DFT results

Crystal	Symmetry	Functional	Remark	CBM effective mass [m_e]
PbHgSn₄S₂Te₄	Cm, monoclinic	r2SCAN	-	0.32
ordered MgZn₀.₅Cd₀.₅HfO₄	Imm2, orthorhombic	PBEsol	-	0.33
HgCaBaSb₂	Cmc2₁, orthorhombic	r2SCAN	-	0.14
AlAg₂BSe₄	I4̄, tetragonal	r2SCAN-L	-	0.16
KHBr2	I4/mcm	LAK	-	0.35
ZnPbMgSe₃	P3m1, trigonal	BLYP	doubtful	0.25
ZnCa₃O₄	Cmmm, orthorhombic	PBEsol	-	0.34
GaSc₂Y₃N₆	C2/m, monoclinic	PBEsol	-	0.25
ordered Al₀.₅Ga₁.₅CO	Fmm2, orthorhombic	PBEsol	-	0.20
Ta₂AsPO₁₀	P4̄m2, tetragonal	PBEsol	-	0.76
KBrF₂	P6₃/mmc, hexagonal	HSE06	-	0.93
GaHgF₄	P1̄, triclinic	HSE06+D3(BJ)	doubtful	0.64